| crystal | space group | functional | result |
|---|---|---|---|
| Pd4InBi intermetallic | C2/m | r2SCAN | quadrupole coupling size (Bi) 291 MHz; highest NQR line (Bi) 48.3 MHz |
| C6H6NO6PZn | P2_1/m | r²SCAN+rVV10 | electrons per atom (filled shells, N 2p) 3.6; band centre from the valence band top (filled shells, N 2p) -4.56 eV; electrons per atom (filled shells, H 1s) 0.5; band centre from the valence band top (filled shells, H 1s) -6.40 eV; electrons per atom (filled shells, Zn 3d) 10; band centre from the valence band top (filled shells, Zn 3d) -3.77 eV |